{"compound": "monoclinic In6Ga2Te3Se3S2", "space_group": "Cm", "method": "rev-vdW-DF2", "energy of formation [eV/atom]": -0.42}
{"compound": "Mg2Pb2Se3Te", "space_group": "P1", "method": "HSE", "calculated widest gap near the Fermi level [eV]": 1.566, "calculated gap between filled and empty levels [eV]": 1.566}